Calculated properties

Q: What does harmonic phonons (r2SCAN+U, with PBEsol+U's Born charges) give for orthorhombic CoO₆Pt₃ (Cmmm, No. 65) (element: Co)?
A: The r2SCAN+U frequency of the lowest zone-center optical mode (imaginary reported as negative) is 111 cm-1, the highest Γ-point phonon frequency without LO-TO splitting (r2SCAN+U) is 737 cm-1, the r2SCAN+U frequency of the lowest cell-doubling zone-boundary phonon (imaginary modes listed as negative) is 51 cm-1, the wavenumber of the largest imaginary mode at the r²SCAN+U level (written as negative, 0 if absent) is 0 cm-1, the phonon ω_max (r2SCAN+U) is 776 cm-1 and the centroid of the r2SCAN+U phonon DOS is 395 cm-1.

When Fe3O4 (magnetite) is measured, the highest zone-centre phonon is 668 cm⁻¹ (single crystal, A1g, highest Raman-active mode, Raman spectroscopy).
Task: estimate the r2SCAN+U, harmonic result for tetragonal Fe₃O₄ (I4₁/amd, No. 141).
Answer: r2SCAN+U frequency of the lowest zone-center optical mode (imaginary reported as negative) 126 cm-1, highest Γ-point phonon frequency without LO-TO splitting (r2SCAN+U) 647 cm-1, r2SCAN+U frequency of the lowest cell-doubling zone-boundary phonon (imaginary modes listed as negative) 70 cm-1, wavenumber of the largest imaginary mode at the r²SCAN+U level (written as negative, 0 if absent) 0 cm-1, phonon ω_max (r2SCAN+U) 649 cm-1 and centroid of the r2SCAN+U phonon DOS 342 cm-1

Task: estimate the harmonic phonons (r2SCAN+U+rVV10, with PBE+U+D3's Born charges) result for cubic CoF₄ (I4̄3m, No. 217).
Answer: r2SCAN+U frequency of the lowest zone-center optical mode (imaginary reported as negative) 148 cm-1, highest Γ-point phonon frequency without LO-TO splitting (r2SCAN+U) 699 cm-1, r2SCAN+U frequency of the lowest cell-doubling zone-boundary phonon (imaginary modes listed as negative) -20 cm-1, wavenumber of the largest imaginary mode at the r²SCAN+U level (written as negative, 0 if absent) -20 cm-1 and phonon ω_max (r2SCAN+U) 735 cm-1

Task: estimate the harmonic phonons (r2SCAN+U, with PBE+U's Born charges) result for cubic F₆FeKRb₂ (Fm3̄m, No. 225) (element: K).
Answer: r2SCAN+U frequency of the lowest zone-center optical mode (imaginary reported as negative) -56 cm-1, highest Γ-point phonon frequency without LO-TO splitting (r2SCAN+U) 539 cm-1, r2SCAN+U frequency of the lowest cell-doubling zone-boundary phonon (imaginary modes listed as negative) -53 cm-1, wavenumber of the largest imaginary mode at the r²SCAN+U level (written as negative, 0 if absent) -56 cm-1 and phonon ω_max (r2SCAN+U) 543 cm-1